| crystal | case | theory | remark | atoms-in-molecules (AIM) charge on the B undergoing attack [e] | AIM charge on the departing nitrogen atom [e] | q<sub>Bader</sub>(Br of the molecule) [e] | atoms-in-molecules (AIM) net charge of the transferred hydrogen [e] |
|---|---|---|---|---|---|---|---|
| amorphous Si<sub>28</sub>B<sub>24</sub>N<sub>54</sub>C<sub>8</sub>H<sub>10</sub> cell representing SiBCN with 8 at.% H | reaction B-N + HBr → B-Br + H-N of one molecule with one B-N bond, at one 1.44 Å bond picked as typical, with the attacked B bonded to 2 N and 1 C, and the leaving N to 2 B and 1 Si at angles of 98° and 129° to the bond, at the transition state | r2SCAN+rVV10 | the glass is a bond-switching model; the attacked bond doesn't fully break | 2.06 | -2.19 | -0.28 | 0.26 |